[optB88-vdW] CdLaCsTe₃ (space group Cmcm), neutral antisite La on the Cd sublattice, 36-site supercell, all Δμ = 0 relative to the elemental phases (remark: doubtful: it includes the strain energy of another functional's geometry): formation energy = -0.5 eV